{"compound": "zinc-blende ZnSe", "space_group": "F-43m", "system": "Ag on Zn's site, net spin 1 μB at charge 0 and 0 μB at charge -1", "method": "hybrid DFT (HSE06)", "remark": "from an extrapolated curve; such barriers missed their lab check, and real ones can be far lower", "E_b,p (classical, CC diagram, q = -1 before capture) [eV]": 0.12}
{"compound": "polar orthorhombic (Pca21) HfO2 with N on 3.12% of the anion sites and compensating vacancies on 1.56% of the O sites", "system": "(001) film at -2% biaxial strain, Hf32O61N2 cell, uniform polarization reversal through the tetragonal structure", "method": "DFT (LDA)", "remark": "not checked against measurements", "ferroelectric switching barrier [meV per formula unit]": 62.0, "energy of the polarization-reversed state with respect to the starting state, for a fixed dopant arrangement [meV per formula unit]": 16.6, "spontaneous polarization P_s (half the switched charge along c) [μC cm⁻²]": 57.6}
{"compound": "Pd6 cluster on Rh(111)", "system": "lowest-energy geometry found, no chemical reaction with the support", "method": "RPBE", "remark": "the same calculation in r2SCAN+rVV10 missed its lab check; a larger cell may hold a lower, longer shape", "per-atom dissociation energy of the supported cluster into isolated adatoms [eV]": 0.31, "E_(N−1) + E_1 − E_N (adsorbed clusters and isolated adatom) [eV]": 0.50, "energy released per atom on forming the adsorbed cluster from free gas-phase atoms (positive if exothermic) [eV]": 2.99, "fragmentation energy into adsorbed clusters of 4 and 2 atoms [eV]": 0.74, "fragmentation energy into adsorbed clusters of 3 and 3 atoms [eV]": 0.75}
{"compound": "WO3 (tungstia)", "space_group": "P21/c", "system": "Mn atom occupying a W lattice site (Mn_W), using elemental reference phases for the atomic chemical potentials", "method": "hybrid DFT (HSE06)", "remark": "an unsure finite-size correction; a hybrid suits this metal reservoir poorly; not checked against measurements", "formation energy at the VBM for charge state -5 [eV]": 16.13}